Computed values

MgCu2SnSSe3 (Cm)
functional: hybrid DFT (HSE06)
calculated Eg (direct): 1.080 eV

ordered Sn2.5Ge0.5Si2C (Cm), +1% isotropic strain within the (001) plane
functional: PET-MAD-S 1.6 (machine-learned potential)
remark: without LO-TO splitting
highest Γ-point phonon frequency: 776 1/cm

magnesium carbodiimide (I-42d)
functional: DFT (r2SCAN)
lowest Γ-point phonon frequency excluding acoustic modes (imaginary reported as negative): 83.33 1/cm
orientationally averaged electronic relative permittivity εr,∞: 2.745
mean long-wavelength refractive index: 1.657
extraordinary minus ordinary refractive index: 0.319

TiIrPt (P63/mmc)
functional: DFT (r2SCAN)
phonon-limited in-plane resistivity ρab at 300 K: 46.60 μΩ-cm
ρph(300 K) along c: 31.71 μΩ-cm
dimensionless electron–phonon coupling λel-ph: 0.616
electron mean free path at 300 K: 4.428 nm